Simulation summary

Fe3 Nb2 Zn1 (#194) by r2SCAN → volume-specific absorption cross-section σ_abs/V of a small sphere in H₂O (400–700 nm) 12 μm²/μm³, volume-specific absorption cross-section σ_abs/V of a small sphere in H₂O (700–1350 nm) 3.7 μm²/μm³
Cl1 O6 Pa1 Te1 (#74) by r2SCAN → effective mass of holes in the a direction 1.7 m₀, hole eff. mass (c direction) 33 m₀